Computed values

When an O atom (of a hydroxyl; neighbours Zn at 2.09 Å (which has 4 O), In at 2.28 Å (6 O), In at 2.52 Å (6 O); H at 0.977 Å; 0.98 Å from the defect) at interstitial H (charge +1; as a hydroxyl; nearest metals Zn at 2.4 Å, Zn at 2.6 Å, In at 2.7 Å, Ga at 3.0 Å and In at 3.0 Å) in melt-quenched amorphous InGaZnO4 (quench rate 270 K/ps) (1 eV broadening applied, energy calibrant: measured ZnO peak) is calculated with r²SCAN with a full core hole (remark: not checked against measurements; a learned potential made the glass; includes a lasting rearrangement of the glass), the X-ray absorption cross-section σ at O K-edge peak 1 of 3 is 1.01 Mb, the O K-edge absorption cross section at the 2nd of 3 peaks is 1.15 Mb and the photoabsorption cross-section σ at the 3rd of 3 O K-edge peaks is 0.40 Mb.